Computed values

| formula | symmetry | case | functional | remark | surface energy [J/m²] |
|---|---|---|---|---|---|
| (01$\bar{1}$)-oriented RuSi$_8$As$_8$S$_7$ surface | P1, #1 | - | r²SCAN+rVV10 | may be polar | 0.36 |
| (201)-oriented Ho$_3$AlC$_3$ surface | Pmma, #51 | - | r²SCAN+rVV10 | - | 1.82 |
| (10$\bar{1}$)-oriented Ca$_3$Ga$_2$P$_4$ surface | C2/c, #15 | - | r²SCAN+rVV10 | - | 0.71 |
| (001)-oriented CuAu-ordered AgInSe$_2$ surface | - | - | r2SCAN meta-GGA | - | 0.21 |
| (001)-oriented Ba$_4$Zr$_3$TiO$_{12}$ surface | I4mm, #107 | - | r2SCAN meta-GGA | - | 1.15 |
| NbBrCl4 | P-1 | (10-1) surface | r²SCAN+rVV10 | - | 0.12 |
| (411)-oriented Fe$_4$Zn$_5$ surface | I4/mmm, #139 | - | r2SCAN meta-GGA | - | 1.67 |
| (0001)-oriented BaBi$_2$S$_4$ surface | P$\bar{6}$, #174 | - | r²SCAN+rVV10 | - | 0.64 |
| (101)-oriented Ca$_3$Au$_3$In surface | Pnma, #62 | - | r2SCAN meta-GGA | - | 0.79 |
| (110)-oriented weberite-type Ag$_2$MgGaF$_7$ surface | - | - | r2SCAN meta-GGA | - | 0.67 |
| C15 TaV2 | Fd-3m | (110) surface | r2SCAN meta-GGA | - | 2.90 |
| (001)-oriented Zr$_3$GaC surface | Cmcm, #63 | - | DFT (PBEsol) | - | 2.08 |
| (101)-oriented CoBe$_3$ surface | P4/mmm, #123 | - | r2SCAN meta-GGA | - | 2.60 |
| (211)-oriented Pd$_8$Al surface | I4/mmm, #139 | - | r2SCAN meta-GGA | - | 1.73 |
| PdAu2Te6 | P-31m | (2-1-11) surface | optB86b-vdW | - | 0.42 |
| ZrNiAl | P-62m | (20-21) surface, no spin | r2SCAN meta-GGA | - | 2.11 |
| (310)-oriented CsI$_7$ surface | Cmcm, #63 | - | r²SCAN+rVV10 | - | 0.11 |
| ZrP2 | Pnma | (210) surface | r²SCAN+rVV10 | - | 1.37 |
| (001)-oriented Cu$_8$AlSi$_2$ surface | Immm, #71 | - | r2SCAN meta-GGA | - | 1.35 |
| (110)-oriented Cu$_2$HgGeTeSe$_3$ surface | Cm, #8 | - | r2SCAN meta-GGA | - | 0.36 |
| Y2Zr2N3 | C2/m | (201) surface | DFT (PBEsol) | - | 1.78 |
| double perovskite Ba2MnWO6 | - | (331) face | r²SCAN+U | may be polar | 1.14 |
| (310)-oriented Sc$_2$FeIr$_5$B$_2$ surface | P4/mbm, #127 | - | r2SCAN meta-GGA | - | 2.64 |
| Dy2RuGe2 | C2/m | (001) surface | r2SCAN meta-GGA | - | 1.17 |
| (211)-oriented FeCo$_4$Al$_3$ surface | Im$\bar{3}$m, #229 | - | r2SCAN meta-GGA | - | 2.71 |
| (011)-oriented CsAuTe surface | Pmma, #51 | - | r²SCAN+rVV10 | - | 0.29 |
| (001)-oriented ReGaGe surface | P4/nmm, #129 | - | r2SCAN meta-GGA | - | 1.70 |
| (331)-oriented TiB$_{12}$ surface | Fm$\bar{3}$m, #225 | - | r²SCAN+rVV10 | - | 2.72 |
| (105)-oriented CaY$_2$O$_2$ surface | I4/mmm, #139 | - | r²SCAN+rVV10 | - | 0.84 |
| (110)-oriented Fe$_6$GaAl$_5$ surface | Cmmm, #65 | - | r2SCAN meta-GGA | - | 2.12 |
| (10$\bar{1}$2)-oriented CaYCuAs$_2$ surface | P6$_3$mc, #186 | - | r2SCAN meta-GGA | - | 1.13 |
| (130)-oriented Ti$_{11}$Co$_4$Ga$_9$ surface | Cmmm, #65 | - | r2SCAN meta-GGA | - | 1.98 |